DFT results

HfPd2Ag [P4/mmm, #123], Zr substituting for Hf, site fraction 1/8; PET-OMAD-S (machine-learned potential); substitution energy E_sub 0.15 eV
MoCoNi2, (001) film, about 8 Å thick ({0001} on the underlying hexagonal axes), with Pt for the outermost Co; DFT-PBEsol; average DOS within approximately ±0.2 eV of the Fermi level 0.802 states/eV per atom